First-principles data

InP(100)-(2×2), ending in P dimers with one H each, etch step *In + *PH + HF(g) + H2O(g) → *In-F + *PH-H + H2O(g) (HF splitting its H-F bond over In and PH, with H2O as the proton's relay), 1.39 nm² cell by r2SCAN+rVV10 -> indium-fluorine distance in the transition-state geometry, for the bond that forms 2.13 angstrom, oxygen-hydrogen distance in the transition-state geometry, for the bond that forms 1.04 angstrom, phosphorus-hydrogen distance in the transition-state geometry, for the bond that forms 1.77 angstrom, r(F-H) at the TS, bond broken 1.39 angstrom, r(O-H) at the TS, bond broken 1.18 angstrom, lower limit of the imaginary vibrational frequency at the transition state 576 cm^-1